Formula; Symmetry; System; Method; Result
Zr3VSb2As2; P-6m2, No. 187; -; rMS-RPBEl; "DOS within ~0.4 eV of EF 0.514 states/eV per atom; DOS spin polarization near EF 18.46 %; largest local spin magnetic moment μ_spin 1.845 μB"
Ag5PO4F2; Amm2, No. 38; -; HSE; calculated direct band gap 2.009 eV
C4H10Br2CuN10; P-1, No. 2; -; r²SCAN+rVV10; largest local spin magnetic moment μ_spin 0.580 μB
AgMnTiSe4; Imma, No. 74; -; GGA-PBEsol; "density 5.829 g/cm^3; mean nearest-neighbour (NN) spacing 2.521 angstrom; unit cell dimension a 7.364 angstrom; cell length b 7.615 angstrom; c 10.70 angstrom; average of the 4 shortest interatomic distances from the Se site 2.533 angstrom"
SnV2S6; C2/m; spins alternating (010) planes; HSE06+D3(BJ); largest local spin magnetic moment μ_spin 1.173 μB
TiRhP; Pnma, No. 62; -; PET-OMat-S (machine-learned potential); V/N 13.9 Å^3/atom
Ni3In2Bi; P63/mmc; -; MACE-MPA-0 (machine-learned potential); V/N 18.3 Å^3/atom
CaYSeS; P4mm, No. 99; -; r²SCAN; "DOS within ~0.2 eV of EF 0.283 states/eV per atom; G_VRH 47.56 GPa; E_Hill 117.3 GPa; stiffness matrix element C11 130.8 GPa; stiffness matrix element C12 68.00 GPa; stiffness matrix element C13 21.04 GPa"